Computed values

formula & symmetry & system & functional & remark & result \\
\hline
Co3Mn & Pm-3m & (111) surface, 7.9 Å film & PBEsol & doubtful & electronic density of states near the Fermi level (within about 0.2 eV) 1.790 states/eV per atom \\
CuCo & P-6m2 & - & PBEsol & - & electronic density of states near the Fermi level (within about 0.2 eV) 1.052 states/eV per atom; average v_F 3.089 10⁵ m/s; spin polarization around the Fermi energy -67.16 %; maximum local spin moment 1.598 Bohr magnetons \\